tetragonal (P42/nmc) ZrO2 with Ce on 6.25% of the cation sites, clamped to the polar phase's (111) plane at +2% biaxial strain, in its own lowest orientation, one quasi-random Zr30Ce2O64 cell by r2SCAN+rVV10 => effective coordination number of Ce 7.4, mean bond length of Ce 2.301 Å, effective coordination number of Zr 6.3, mean bond length of Zr 2.146 Å, effective coordination number of O 3.2, mean bond length of O 2.155 Å